compound	space group	system	functional	remark	result	experiment
(0001)-oriented Ru2Co5 surface	R-3m	14.2 Å thick layer	r²SCAN+rVV10	-	N(E) within ~0.2 eV of E_F 0.970 states/eV per atom; spin polarization near E_F -17.67 %; maximum local spin moment 2.041 μB	-
Zr6C5	C2/m	(110) surface, 9.5 Å film	hybrid DFT (HSE06)	-	N(E) within ~0.2 eV of E_F 0.355 states/eV per atom	-
Cs5F4Cl	C2/m	neutral F vacancy (site 1 of 2), 30-atom cell	r²SCAN0	-	calculated maximum gap around the Fermi energy 5.406 eV; calculated energy gap between occupied and unoccupied states 1.602 eV; total spin moment m_s of the cell 1 μB; maximum local spin moment 0.020 μB	-
Pd4AgO8	C2/m	-	DFT (PBEsol)	-	atomic volume 13.6 A^3/atom	-
Pd3Al	P4/mbm	-	TM	-	reflectance R at λ = 589 nm 62.68 %; real part of the complex refractive index at 589 nm 3.167; real part of the complex refractive index at 193 nm 1.424; extinction coefficient at 193 nm 1.469	-
InSbSe	Cm	sheet, 1 layer	HSE03	doubtful	EA 3.66 eV	-
Hf4GeC2Bi	P-6m2	neutral N in an interstitial position, 32-atom cell, μ_i = μ_i(pure element)	PET-OMat-S (machine-learned potential)	-	formation energy E_f -0.32 eV	-
RbLiCrO4	P63	F incorporated on the O sublattice (5-fold site), 1 out of 24	DFT (r2SCAN)	-	total spin moment m_s of the cell 1 μB; maximum local spin moment 0.829 μB	-
Ba3Sr3Ge2O2	R-3m	-	DFT (PBEsol)	-	C44 34.76 GPa; maximum phonon frequency at Γ (simulation cell) 338.4 cm^-1; isotropic Poisson ratio (VRH) 0.207; longitudinal sound velocity v_l (polycrystalline) 4.223 km s⁻¹; S-wave velocity of the polycrystalline material 2.565 km s⁻¹; elastic-constant Debye temperature T_D 278.9 K	-
(10-10)-oriented Ti6ZnTe2 surface	P-62m	6.1 Å thick layer	r²SCAN+rVV10+SOC	doubtful: it includes the strain energy of another functional's geometry	surface energy per unit area 1.55 J/m²	-
MgZnSnO4	Cm	-	DFT (r2SCAN)	-	cell parameter a 10.53 Å; lattice constant b 6.045 Å; lattice parameter c 6.150 Å	-
V2Ru	P-3m1	-	DFT (PBEsol)	-	B_0 258 GPa	-
beta-strontium cyanamide	-	As incorporated on the N sublattice, 1 out of 16	DFT (PBEsol)	-	calculated maximum gap around the Fermi energy 2.782 eV; calculated energy gap between occupied and unoccupied states 2.782 eV	-
Nb	Im-3m	Ce substituting for Nb, 1 in 32	r²SCAN+SOC	-	N(E) within ~0.4 eV of E_F 1.352 states/eV per atom	-
Rb2Hg4ScAlTe8	P222	-	hybrid DFT (HSE06)	-	density 5.369 g cm⁻³; average nearest-neighbor distance 2.821 Å; cell parameter a 7.248 Å; lattice constant b 9.083 Å; lattice parameter c 9.707 Å; mean bond length at the Sc site for 4-fold coordination 2.801 Å	-
TaW7	R-3m	neutral B interstitial, 32-atom cell	DFT (PBEsol)	-	N(E) within ~0.4 eV of E_F 0.432 states/eV per atom	-
BeCd2ZnS4	R3m	-	DFT (PBEsol)	-	average electron effective mass 0.18 mₑ	-
Ga5AlN5As	P3	-	DFT (PBEsol)	-	C13 81.02 GPa; C33 322.2 GPa; C44 74.95 GPa; median optical transition energy E_med 5.902 eV; isotropic Poisson ratio (VRH) 0.264; Vickers hardness (empirical model) 13.28 GPa	-
La2Cu3Ga	Fmmm	neutral La-on-Ga antisite, 36-atom cell	DFT (r2SCAN)	-	average nearest-neighbor outward relaxation at the defect site 0.245 Å; largest displacement of a host atom 0.278 Å	-
RbLuO2	P63/mmc	neutral Lu monovacancy, 32 atoms/cell	DFT (r2SCAN)	-	total spin moment m_s of the cell 2.98 μB; maximum local spin moment 0.478 μB	-
LiNbO3-type magnesium titanate	R3c	-	MACE-MPA-0+D3(BJ) (machine-learned potential)	-	formation enthalpy -3.16 eV atom⁻¹	MgTiO3 (geikelite, R-3): formation enthalpy = -1572.8 kJ/mol (298.15 K)
BeAg2GeSe4	I-4	As substituting for Se, 1 in 16	GAM	doubtful: it includes the strain energy of another functional's geometry	energy of substitution 1.45 eV	-
(11-20)-oriented Co3AgCu3 surface	R3m	6.4 Å thick layer	EAM (force field)	-	surface energy per unit area 1.66 J/m²	-
tin niobate (SnNb2O6)	C2/c	Ta incorporated on the Nb sublattice, 1 out of 8	OFR2	doubtful: it includes the strain energy of another functional's geometry	energy of substitution -0.50 eV	-